First-principles data

Calculations on a silver substitutional on calcium in CaF2 in Fm-3m with HSE06 hybrid DFT (remark: this charge state isn't settled) yield a nearest-neighbour Ag–F distance, charge state -3 of 2.77 angstrom and a distance of the Ag atom from the lattice site, charge -3 of 0.99 angstrom.